WC predicts that rutile WO2 (remark: doubtful) has a density of states within about 0.4 eV of the Fermi energy of 0.261 states/eV per atom.
optB88-vdW predicts that ordered Hf1.5Zr0.5NbN3 (#156) (biaxially strained by +2.4% in the (0001) plane) has a density of states within about 0.4 eV of the Fermi energy of 0.394 states/eV per atom.
SCAN predicts that LiPdGaF6 (#163) (biaxially strained by +2% in the (0001) plane) has a density of states within about 0.4 eV of the Fermi energy of 0.566 states/eV per atom.
rev-vdW-DF2 gives In2B4N3P3 (P3m1) (remark: doubtful: the cells may differ in a second way, such as a distortion that only some of them made, so their differences needn't come from the stated change) a density of states within about 0.4 eV of the Fermi energy of 0.273 states/eV per atom.
DFT (PBEsol) gives RhPtCu3Al10 (#6) a density of states within about 0.4 eV of the Fermi energy of 0.337 states/eV per atom.
DFT (PBEsol) gives CdCo5O6 (#156) (8 GPa) a density of states within about 0.4 eV of the Fermi energy of 0.939 states/eV per atom, a degree of spin polarisation around EF of -76.73 % and a maximum local spin moment of 2.363 μ_B.
DFT (PBE) gives CoAuIn2 (#65) ((100) plane strained biaxially by +3%, remaining dimensions unchanged) (remark: doubtful: the average over energy may be far from the value at the Fermi level itself, and can even change the other way) a density of states within about 0.4 eV of the Fermi energy of 0.679 states/eV per atom and a degree of spin polarisation around EF of -44.04 %.
DFT (r2SCAN) gives NbTe2 (#205) a density of states within about 0.4 eV of the Fermi energy of 1.177 states/eV per atom.